Calculated properties

| Crystal | System | Method | Remark | Intrinsic switching field from the maximum slope of the energy path, forward [MV/cm] | Intrinsic E_c from the steepest slope of the path (backward) [MV/cm] |
|---|---|---|---|---|---|
| Lu-doped wurtzite GaN with Lu on 8.33% of cation sites | film orientation (0001), biaxial strain 0%, one Ga44Lu4N48 SQS, switching path: uniform, via layered hexagonal | r²SCAN | the same calculation in r2SCAN+rVV10 missed its lab check; real films switch at far lower fields | 40.9 | 41.0 |